Relaxed structures from a DFT study of atomic O adsorbed on Si-terminated Mo3Si(110) precovered with 14.8 Si per nm²

They can include metastable forms and reference structures, such as a clean host or a free molecule. Learned potentials proposed many of the starting structures, and made any amorphous part.

A slab (Mo48OSi44), relaxed in rev-vdW-DF2 with the first 32 atoms held:
93
Lattice="11.9807 0 0 -3.9936 11.2955 0 0 0 22.5" pbc="T T F"
Si 5.99 0 6
Si 9.984 1.412 6
Si 1.997 2.824 6
Si 5.99 4.236 6
Si -1.997 5.648 6
Si 1.997 7.06 6
Si 5.99 8.472 6
Si -1.997 9.884 6
Mo 0.499 0.706 6.865
Mo 3.494 0.706 6.865
Mo -0.499 3.53 6.865
Mo 8.486 3.53 6.865
Mo 4.493 6.354 6.865
Mo 7.488 6.354 6.865
Mo 0.499 9.178 6.865
Mo 3.494 9.178 6.865
Mo 7.987 0.706 7.729
Mo 5.99 2.118 7.729
Mo 3.994 3.53 7.729
Mo 1.997 4.942 7.729
Mo 0 6.354 7.729
Mo -1.997 7.766 7.729
Mo 7.987 9.178 7.729
Mo 5.99 10.589 7.729
Mo 1.498 2.118 8.594
Mo 10.483 2.118 8.594
Mo 6.489 4.942 8.594
Mo 9.485 4.942 8.594
Mo 2.496 7.766 8.594
Mo 5.491 7.766 8.594
Mo -1.498 10.589 8.594
Mo 1.498 10.589 8.594
Si 11.976 0.003 9.445
Si 3.998 1.392 9.429
Si -0.012 4.228 9.447
Si 3.992 5.645 9.438
Si 0.009 8.487 9.444
Si 3.996 9.883 9.423
Si 7.994 2.828 9.471
Si 7.994 7.052 9.468
Mo 9.45 0.655 10.312
Mo 6.539 0.753 10.312
Mo 5.461 3.507 10.29
Mo 2.536 3.587 10.304
Mo 1.463 6.282 10.304
Mo -1.472 6.4 10.321
Mo -2.539 9.119 10.332
Mo 6.545 9.219 10.317
Mo 1.988 0.715 11.098
Mo 5.994 6.366 11.136
Mo 3.992 7.755 11.086
Mo -0.014 2.117 11.157
Mo 9.976 3.533 11.172
Mo 7.979 4.944 11.202
Mo 2.02 9.176 11.177
Mo -0.002 10.586 11.237
Mo 4.433 2.035 12.074
Mo -0.381 7.911 12.091
Mo 4.376 10.403 12.103
Mo 7.592 2.212 12.226
Mo 0.373 4.814 12.162
Mo 3.538 5.077 12.229
Mo 7.564 10.706 12.174
Mo 8.448 7.703 12.306
Si 6.043 0.15 12.723
Si 9.884 1.236 12.726
Si 2.049 2.905 12.669
Si 5.904 4.109 12.72
Si -1.942 5.769 12.746
Si 1.898 6.94 12.676
Si 5.961 8.528 12.671
Si -2.088 9.86 12.724
Si 1.087 0.925 13.633
Si 3.423 0.42 13.735
Si -0.934 3.186 13.701
Si 5.229 6.354 13.663
Si 2.945 8.934 13.748
Si 8.727 3.844 13.822
Si 0.647 9.624 13.789
Si 7.553 5.91 13.865
Si -0.016 6.42 14.248
Si 7.86 0.523 14.3
Si 7.295 9.448 14.438
Si 5.041 2.475 14.485
Si -1.456 8.334 14.498
Si 2.759 4.213 14.568
Si 3.134 6.593 14.731
Si 11.032 0.652 14.779
Si 4.842 9.761 14.879
Si 0.471 4.343 15.203
Si 7.287 2.543 15.27
Si 8.432 7.591 15.319
O 3.922 3.34 15.413

A slab (Mo48OSi44), relaxed in rev-vdW-DF2 with the first 32 atoms held:
93
Lattice="11.9807 0 0 -3.9936 11.2955 0 0 0 22.5" pbc="T T F"
Si 5.99 0 6
Si 9.984 1.412 6
Si 1.997 2.824 6
Si 5.99 4.236 6
Si -1.997 5.648 6
Si 1.997 7.06 6
Si 5.99 8.472 6
Si -1.997 9.884 6
Mo 0.499 0.706 6.865
Mo 3.494 0.706 6.865
Mo -0.499 3.53 6.865
Mo 8.486 3.53 6.865
Mo 4.493 6.354 6.865
Mo 7.488 6.354 6.865
Mo 0.499 9.178 6.865
Mo 3.494 9.178 6.865
Mo 7.987 0.706 7.729
Mo 5.99 2.118 7.729
Mo 3.994 3.53 7.729
Mo 1.997 4.942 7.729
Mo 0 6.354 7.729
Mo -1.997 7.766 7.729
Mo 7.987 9.178 7.729
Mo 5.99 10.589 7.729
Mo 1.498 2.118 8.594
Mo 10.483 2.118 8.594
Mo 6.489 4.942 8.594
Mo 9.485 4.942 8.594
Mo 2.496 7.766 8.594
Mo 5.491 7.766 8.594
Mo -1.498 10.589 8.594
Mo 1.498 10.589 8.594
Si 0.003 -0.001 9.428
Si 3.979 1.402 9.441
Si 0.002 4.242 9.441
Si 3.998 5.653 9.44
Si 3.993 9.88 9.439
Si 7.979 2.832 9.463
Si 7.989 7.057 9.464
Si -0.004 8.48 9.45
Mo 9.42 0.656 10.315
Mo 6.532 0.767 10.318
Mo 5.465 3.483 10.315
Mo 2.53 3.603 10.304
Mo 1.458 6.314 10.326
Mo -1.464 6.402 10.305
Mo -2.531 9.116 10.328
Mo 6.528 9.227 10.31
Mo 0 2.118 11.104
Mo 9.968 3.51 11.115
Mo 4.013 7.763 11.13
Mo 2.007 9.162 11.113
Mo 1.979 0.691 11.174
Mo 7.988 4.939 11.192
Mo 6.005 6.362 11.15
Mo 0.008 10.583 11.171
Mo 4.38 1.985 12.098
Mo 7.597 10.751 12.099
Mo 0.426 4.798 12.17
Mo 3.639 5.118 12.153
Mo 8.376 7.647 12.24
Mo -0.405 7.859 12.213
Mo 4.385 10.463 12.177
Mo 7.508 2.188 12.306
Si 6.03 0.032 12.684
Si 9.991 1.326 12.657
Si 2.1 2.971 12.678
Si -1.916 5.755 12.7
Si 1.983 6.972 12.735
Si 6.059 8.64 12.723
Si -2.04 9.733 12.733
Si 5.925 4.128 12.753
Si -1.158 3.452 13.623
Si 3.351 0.303 13.72
Si 1.028 0.99 13.714
Si 5.025 6.659 13.741
Si 2.695 9.112 13.707
Si 8.511 3.953 13.825
Si 7.317 5.996 13.897
Si 0.369 9.485 14.151
Si 3.96 3.593 14.306
Si 8.085 9.353 14.297
Si 5.574 1.765 14.381
Si 8.705 0.414 14.463
Si 0.64 5.861 14.511
Si 0.925 3.404 14.748
Si -1.033 7.509 14.741
Si 4.83 9.252 14.736
Si 3.116 5.8 14.831
Si 11.153 0.126 14.878
Si 8.63 7.351 15.321
Si 7.63 2.313 15.352
O -0.289 8.803 15.558
